Calculated properties

Crystal	Space group	Case	Functional	Remark	Result
Sr3Fe2SnO9	P-3	-	PBEsol+DMFT	-	highest long-lived on-site d-electron moment in the paramagnetic (PM) phase 3.800 μB; max. instantaneous d moment 3.955 μB
YAuSi	P31m, trigonal	-	r2SCAN+D3(BJ)+SOC	-	mean density of states in a window of roughly ±0.4 eV centred on E_F 0.188 states/eV per atom
SiC	-	point defect P_Si in a sheet, x_P = 2.78%	GGA-PBEsol	-	ionisation energy 3.2 eV
K2AgVSe4	Fddd	(100) surface, 5.9 Å film	r²SCAN	-	largest local spin magnetic moment μ_spin 1.913 μB
KRhSe2	C2/m	-	DD-PBE0	-	calculated E_gap 1.4 eV
Ni₃Si₄	C2/m, monoclinic	-	HISS	-	mean density of states in a window of roughly ±0.2 eV centred on E_F 0.240 states/eV per atom
MgLaPdSi₂	I4̄m2, tetragonal	-	GGA-PBEsol	without LO-TO splitting	highest-frequency Γ mode without LO–TO splitting 412 1/cm
CuInSn	P4₂/mmc, tetragonal	(101) surface, d_slab = 7.3 Å	HSE12	-	calculated E_gap 0.0 eV
SrCaNCl	R3m, rhombohedral	-	PET-OMAD-S (machine-learned potential)	-	elastic tensor component C44 33.37 GPa; Poisson's ratio (Voigt–Reuss–Hill average) 0.237; aggregate compressional wave velocity V_P 5.311 km s⁻¹; polycrystalline transverse sound velocity 3.117 km s⁻¹; Debye temperature Θ_D from the average sound velocity 377.0 K
In5Sn2	C2/m	neutral H interstitial, 28-atom cell	HSE06	-	mean density of states in a window of roughly ±0.4 eV centred on E_F 0.415 states/eV per atom
SnCdHg₂Se₄	I4̄2m, tetragonal	-	WC	doubtful: it includes the strain energy of another functional's geometry	formation energy from the elements -0.3 eV atom⁻¹
D022 NbPd₃	-	-	GGA-PBEsol	-	mean density of states in a window of roughly ±0.4 eV centred on E_F 0.500 states/eV per atom